## Mo (Im-3m), free-standing 1.12 nm thick (110) film, 5 atomic layers, with 7.1 F atoms/nm² adsorbed in an ordered layer on the top face, 300 K, current along [001]
DFT-r2SCAN results
remark: not checked against measurements
G_ball/W (ΔE_F = -0.2 eV): 15.1 G₀/nm
G_ball/W (ΔE_F = -0.1 eV): 14.8 G₀/nm
G_ball/W (ΔE_F = +0.1 eV): 14.7 G₀/nm
G_ball/W (ΔE_F = +0.2 eV): 15.3 G₀/nm

## TiSi2 (Fddd), free-standing 1.7 nm thick (001) film, with a the shortest axis and c the longest, 8 atomic layers, with 5.1 O atoms/nm² adsorbed in an ordered layer on the top face, 300 K, current along [1-10]
DFT-r2SCAN results
remark: not checked against measurements
G_ball/W (ΔE_F = -0.2 eV): 11.1 G₀/nm
G_ball/W (ΔE_F = -0.1 eV): 10.3 G₀/nm
G_ball/W (ΔE_F = +0.1 eV): 9.49 G₀/nm
G_ball/W (ΔE_F = +0.2 eV): 9.77 G₀/nm

## molybdenum phosphide (#187), freestanding 1.43 nm thick membrane with (0001) surface orientation, made, 9 atomic layers, both faces Mo-terminated, 300 K, current along [1-100]
DFT-r2SCAN results
remark: not checked against measurements
G_ball/W (ΔE_F = -0.2 eV): 13.2 G₀/nm
G_ball/W (ΔE_F = -0.1 eV): 11.2 G₀/nm
G_ball/W (ΔE_F = +0.1 eV): 9.24 G₀/nm
G_ball/W (ΔE_F = +0.2 eV): 10.3 G₀/nm

## tungsten (#229), freestanding 0.45 nm thick membrane with (110) surface orientation, made, 2 atomic layers, 300 K, current along [1-1-1]
DFT-r2SCAN results
remark: not checked against measurements
width-normalized ballistic conductance: 8.29 G₀/nm
ballistic conductance per unit cross-sectional area: 1.43 ×10¹⁵ S/m²
Sharvin conductance per unit area relative to the bulk value: 1.72
σ/σ_bulk (same constant τ): 1.28

## TiSi (Pnma), free-standing 0.18 nm thick (010) film, 1 atomic layer, 300 K, current along [001]
DFT-r2SCAN results
remark: not checked against measurements; partly reconstructed from the ideal cut; magnetic here, unlike the bulk, perhaps spuriously; functionals differ widely on its moments; gapped, so only thermal carriers conduct and the value is very unsure
width-normalized ballistic conductance: 0.0924 G₀/nm
ballistic conductance per unit cross-sectional area: 0.0394 ×10¹⁵ S/m²
Sharvin conductance per unit area relative to the bulk value: 0.170
σ/σ_bulk (same constant τ): 0.0978

## niobium arsenide (#109), freestanding 0.59 nm thick membrane with (001) surface orientation, made, 4 atomic layers, unlike faces with the top one Nb-terminated, with 8.3 Cl atoms/nm² adsorbed in an ordered layer on the top face, 300 K, current along the more conductive in-plane <100> axis
DFT-r2SCAN results
remark: not checked against measurements
width-normalized ballistic conductance: 5.30 G₀/nm
ballistic conductance per unit cross-sectional area: 0.698 ×10¹⁵ S/m²
Sharvin conductance per unit area relative to the bulk value: 13.8
σ/σ_bulk (same constant τ): 10.5

## titanium aluminide (#123), freestanding 0.92 nm thick membrane with (111) surface orientation, made, indices of the four-atom cell, 4 atomic layers, 300 K, current along [11-2]
DFT-r2SCAN results
remark: not checked against measurements; magnetic here, unlike the bulk, perhaps spuriously; functionals differ widely on its moments
width-normalized ballistic conductance: 6.37 G₀/nm
ballistic conductance per unit cross-sectional area: 0.533 ×10¹⁵ S/m²
Sharvin conductance per unit area relative to the bulk value: 0.670
σ/σ_bulk (same constant τ): 0.576
G↑/(G↑ + G↓) in the ballistic limit (↑ = majority spin): 55 %

## cobalt aluminide (#221), freestanding 1.84 nm thick membrane with (100) surface orientation, made, 13 atomic layers, both faces Al-terminated, 300 K, current along [011]
RPBE on rescaled PBEsol geometries results
remark: not checked against measurements
G_ball/W (ΔE_F = -0.2 eV): 11.7 G₀/nm
G_ball/W (ΔE_F = -0.1 eV): 11.4 G₀/nm
G_ball/W (ΔE_F = +0.1 eV): 14.1 G₀/nm
G_ball/W (ΔE_F = +0.2 eV): 18.3 G₀/nm

## Ta (Im-3m), free-standing 1.17 nm thick (110) film, 5 atomic layers, with 6.5 O atoms/nm² adsorbed in an ordered layer on the top face, 300 K, current along [1-1-1]
PBEsol + non-self-consistent spin-orbit coupling on rescaled r2SCAN geometries results
remark: not checked against measurements
width-normalized ballistic conductance: 15.1 G₀/nm
ballistic conductance per unit cross-sectional area: 1.01 ×10¹⁵ S/m²
Sharvin conductance per unit area relative to the bulk value: 0.557
σ/σ_bulk (same constant τ): 0.306
G_bal/G_bal,clean along the same crystal direction: 0.761

## ruthenium aluminide (#221), freestanding 0.45 nm thick membrane with (100) surface orientation, made, 3 atomic layers, both faces Al-terminated, 300 K, current along [010]
DFT-r2SCAN results
remark: not checked against measurements; magnetic here, unlike the bulk, perhaps spuriously
G_ball/W (ΔE_F = -0.2 eV): 2.99 G₀/nm
G_ball/W (ΔE_F = -0.1 eV): 3.50 G₀/nm
G_ball/W (ΔE_F = +0.1 eV): 3.69 G₀/nm
G_ball/W (ΔE_F = +0.2 eV): 3.85 G₀/nm

## osmium (#194), freestanding 4.1 nm thick membrane with (0001) surface orientation, made, 19 atomic layers, 300 K, current along [11-20]
RPBE on rescaled r2SCAN geometries results
remark: not checked against measurements; a lower magnetic state may have been missed
G_ball/W (ΔE_F = -0.2 eV): 62.6 G₀/nm
G_ball/W (ΔE_F = -0.1 eV): 63.3 G₀/nm
G_ball/W (ΔE_F = +0.1 eV): 65.8 G₀/nm
G_ball/W (ΔE_F = +0.2 eV): 67.7 G₀/nm

## copper (#225), freestanding 4.05 nm thick membrane with (110) surface orientation, made, 32 atomic layers, 300 K, current along [1-10]
PBEsol on rescaled r2SCAN geometries results
remark: not checked against measurements
width-normalized ballistic conductance: 60.1 G₀/nm
ballistic conductance per unit cross-sectional area: 1.15 ×10¹⁵ S/m²
Sharvin conductance per unit area relative to the bulk value: 0.976
σ/σ_bulk (same constant τ): 0.936

## nickel monosilicide (#62), freestanding 1.67 nm thick membrane with (001) surface orientation, made, 24 atomic layers, both faces Si-terminated and cut 0.59 Å above the next Ni layer, 300 K, current along [100]
DFT-r2SCAN results
remark: not checked against measurements; a slightly lower magnetic state may exist
G_ball/W (ΔE_F = -0.2 eV): 9.58 G₀/nm
G_ball/W (ΔE_F = -0.1 eV): 10.6 G₀/nm
G_ball/W (ΔE_F = +0.1 eV): 10.3 G₀/nm
G_ball/W (ΔE_F = +0.2 eV): 11.8 G₀/nm

## silver (#225), freestanding 1.19 nm thick membrane with (111) surface orientation, made, 5 atomic layers, 300 K, current along [1-21]
PBEsol + non-self-consistent spin-orbit coupling on rescaled r2SCAN geometries results
remark: not checked against measurements
G_ball/W (ΔE_F = -0.2 eV): 13.0 G₀/nm
G_ball/W (ΔE_F = -0.1 eV): 13.0 G₀/nm
G_ball/W (ΔE_F = +0.1 eV): 13.3 G₀/nm
G_ball/W (ΔE_F = +0.2 eV): 13.5 G₀/nm

## Al3Sc (Pm-3m), free-standing 1.18 nm thick (111) film, 5 atomic layers, 300 K, current along [1-21]
PBEsol on rescaled r2SCAN geometries results
remark: not checked against measurements
G_ball/W (ΔE_F = -0.2 eV): 6.50 G₀/nm
G_ball/W (ΔE_F = -0.1 eV): 5.14 G₀/nm
G_ball/W (ΔE_F = +0.1 eV): 5.94 G₀/nm
G_ball/W (ΔE_F = +0.2 eV): 6.38 G₀/nm

## ruthenium (#194), freestanding 1.49 nm thick membrane with (0001) surface orientation, made, 7 atomic layers, 300 K, current along [11-20]
DFT-r2SCAN results
remark: not checked against measurements
G_ball/W (ΔE_F = -0.2 eV): 29.3 G₀/nm
G_ball/W (ΔE_F = -0.1 eV): 31.4 G₀/nm
G_ball/W (ΔE_F = +0.1 eV): 29.2 G₀/nm
G_ball/W (ΔE_F = +0.2 eV): 29.5 G₀/nm